According to BLYP, CsNaCdSe2 in I-4m2 has a hole mass (harmonic mean over directions) of 0.716 m_e.

At the GGA-PBEsol level, RbKZn2Sb2 in P-3m1 shows a hole mass (harmonic mean over directions) of 0.089 m_e, a shear modulus (Hill average) of 19.92 GPa, a Young's modulus (Hill average) of 48.60 GPa, an elastic constant C11 of 87.76 GPa and an elastic constant C12 of 27.40 GPa.

According to r²SCAN, CaHgSe2 in R-3m has a hole mass (harmonic mean over directions) of 0.409 m_e.

According to AM05, TiSi3C4 in R3m has a hole mass (harmonic mean over directions) of 0.740 m_e.

According to GGA-PBEsol, InAl4SbP4 in Cm has a hole mass (harmonic mean over directions) of 0.329 m_e, a shear modulus (Hill average) of 38.63 GPa, a Young's modulus (Hill average) of 98.83 GPa, a highest zone-centre vibration of the computed cell of 435.4 cm⁻¹, an energy of mixing from InAl4Sb5 and InAl4P5 in the Cm structure of 34.31 meV/atom and a Poisson's ratio (Hill average) of 0.279.

At the r2SCAN+D3(BJ) level, Ti3SeO5 in P31m shows a hole mass (harmonic mean over directions) of 1.593 m_e.

According to WC, ZnInGaSeS2Te in P1 has a hole mass (harmonic mean over directions) of 0.269 m_e and an energy of mixing from ZnInGaSe3Te and ZnInGaS3Te in the P1 structure of 1.138 meV/atom.

According to GAM, Be2GeTiP4 in I-4 (remark: doubtful) has a hole mass (harmonic mean over directions) of 1.871 m_e.

According to r²SCAN, ordered Cs1.5Rb0.5Se in P-4m2 has a hole mass (harmonic mean over directions) of 2.162 m_e.

According to HISS, AgCuGa2S2Te2 in C2 has a hole mass (harmonic mean over directions) of 0.311 m_e, a shear modulus (Hill average) of 25.33 GPa, a Young's modulus (Hill average) of 66.36 GPa, a highest zone-centre vibration of the computed cell of 337.7 cm⁻¹, a Poisson's ratio (Hill average) of 0.310 and a longitudinal speed of sound in a polycrystal of 4.125 km/s.

At the HLE17 level, SnPb3O6 in R3 shows a hole mass (harmonic mean over directions) of 1.410 m_e.

According to TASK, Li2HgPbO4 in I-42m has a hole mass (harmonic mean over directions) of 4.186 m_e.